Cu in Fm-3m, interstitial I, I takes a site of Cu and pushes that atom out, under 1 bar of I2, if no compound forms
functional: r2SCAN+rVV10 on rescaled r2SCAN geometries
remark: not checked against measurements; the small cell strains the interstitial, raising its energy
common logarithm of the equilibrium I-to-host atom ratio in solid solution at 100 °C: -89.5
common logarithm of the equilibrium I-to-host atom ratio in solid solution at 400 °C: -51.1
common logarithm of the equilibrium I-to-host atom ratio in solid solution at 800 °C: -33.3

TiN (titanium nitride) in No. 225, I interstitial defect (I_i), I on the N site with the host atom pushed off it, p(I2) = 1 bar, assuming no compound formation
functional: PBEsol on rescaled r2SCAN geometries
remark: not checked against measurements; the small cell strains the interstitial, raising its energy
common logarithm of the equilibrium I-to-host atom ratio in solid solution at 100 °C: -197.3
common logarithm of the equilibrium I-to-host atom ratio in solid solution at 400 °C: -111.4
common logarithm of the equilibrium I-to-host atom ratio in solid solution at 800 °C: -71.6

Ir in Fm-3m, interstitial I, under 1 bar each of HI and H2, if no compound forms
functional: RPBE on rescaled r2SCAN geometries
remark: not checked against measurements; the small cell strains the interstitial, raising its energy
common logarithm of the equilibrium I-to-host atom ratio in solid solution at 100 °C: -172.1
common logarithm of the equilibrium I-to-host atom ratio in solid solution at 400 °C: -98.1
common logarithm of the equilibrium I-to-host atom ratio in solid solution at 800 °C: -63.8

Al3Sc in Pm-3m, interstitial I, I takes a site of Al and pushes that atom out, under 1 bar of I2, if no compound forms
functional: PBEsol on rescaled r2SCAN geometries
remark: not checked against measurements; the small cell strains the interstitial, raising its energy
common logarithm of the equilibrium I-to-host atom ratio in solid solution at 100 °C: -74.6
common logarithm of the equilibrium I-to-host atom ratio in solid solution at 400 °C: -43.3
common logarithm of the equilibrium I-to-host atom ratio in solid solution at 800 °C: -28.7

W (tungsten) in No. 229, bound vacancy–iodine pair, equilibrated vacancies, P_HI = P_H2 = 1 bar, provided no compound phase forms
functional: PBEsol on rescaled r2SCAN geometries
remark: not checked against measurements
common logarithm of the equilibrium I-to-host atom ratio in solid solution at 100 °C: -65.1
common logarithm of the equilibrium I-to-host atom ratio in solid solution at 400 °C: -38.5
common logarithm of the equilibrium I-to-host atom ratio in solid solution at 800 °C: -26.0